Formula & Symmetry & Theory & Energy of formation [eV/atom] \\
\hline
La4CdPb & P-6m2, hexagonal & r2SCAN & -0.44 \\
Li3AsF6 & C2/m, monoclinic & r2SCAN & -2.76 \\
Li4CrMn2P3 & P21/m, monoclinic & r2SCAN & -0.68 \\
Ca3Al2Ir2O12 & P1, triclinic & r2SCAN+rVV10 & -2.27 \\
bismuthyl fluoride & I4/m, tetragonal & PBE & -1.70 \\
BeVN2 & P63mc, hexagonal & r2SCAN & -1.07 \\
La2InAs & Cmcm & r2SCAN & -1.21 \\
Ba2Ta4Se5S3 & Cm & r2SCAN+rVV10 & -1.43 \\
Cr3Ti3O8 & R-3m, rhombohedral & r2SCAN & -2.58 \\
CdCrSe2 & Cm, monoclinic & r2SCAN & -0.63 \\
LiLuO2 & C2/c, monoclinic & r2SCAN & -3.13 \\
Hf2TeBr6 & P-1, triclinic & r2SCAN+rVV10 & -1.44 \\